Simulation summary

## InGaZnO4 (amorphous), O atom (bonded to 2 Ga and 2 Zn; 3.91 Å from the defect) at an O vacancy holding one H (charge +1; as H on metal; the missing O was bonded to 2 Ga and 1 Zn; nearest metals Ga at 1.8 Å, Zn at 2.0 Å, Ga at 2.8 Å, Zn at 3.2 Å and In at 3.3 Å)
LAK on r2SCAN geometries results
remark: such values missed their lab check; a learned potential made the glass; the sign means little, as η is near 1
quadrupole coupling C_Q of ¹⁷O: -1.32 MHz